Computed values

r2SCAN+rVV10 run on Cs2HgO2(001) in I4/mmm, Cs-terminated, with O beneath finished: half the trace of the surface stress tensor (tensile positive) = 0.8 N/m
r2SCAN run on B20 osmium monosilicide(100), Os-terminated, with Si beneath finished: half the trace of the surface stress tensor (tensile positive) = 4.7 N/m
r2SCAN run on alpha'-Sr2SiO4 in Pnma, (001) surface, ending in Sr over 2 O finished: half the trace of the surface stress tensor (tensile positive) = 0.6 N/m
r2SCAN+U run on La4Ti5Si4O22(010) in C2/m, terminated by half a plane of Ti2O12, with La4Ti3Si4O10 beneath finished: half the trace of the surface stress tensor (tensile positive) = 0.0 N/m
r2SCAN+U run on Sr2MnGe2O7 melilite(100), O-terminated, with Sr beneath finished: half the trace of the surface stress tensor (tensile positive) = 0.8 N/m
r2SCAN run on Zr2InN(10-11) in P63/mmc, terminated by half a plane of N, with In beneath finished: half the trace of the surface stress tensor (tensile positive) = 0.8 N/m
r2SCAN run on BaVO2(SeO3)F in Pbca, (100) surface, ending in O over V finished: half the trace of the surface stress tensor (tensile positive) = 0.2 N/m
r2SCAN run on SRO(100) in C2/m, O-terminated, with Sr beneath finished: half the trace of the surface stress tensor (tensile positive) = -0.1 N/m
r2SCAN+rVV10 run on Bi3AsTe3 in P21/m, (101) surface, ending in Bi over AsTe3 finished: half the trace of the surface stress tensor (tensile positive) = 0.3 N/m
r2SCAN run on Sr2MgReO6(001) in C2/m, terminated by half a plane of Mg, with O beneath finished: half the trace of the surface stress tensor (tensile positive) = -0.4 N/m
r2SCAN run on La3Pt4Ga2(001) in C2/m, Pt-terminated, with Ga beneath finished: half the trace of the surface stress tensor (tensile positive) = -0.7 N/m
r2SCAN run on YbAu(210) in Pnma, Au-terminated, with Yb beneath finished: half the trace of the surface stress tensor (tensile positive) = 0.5 N/m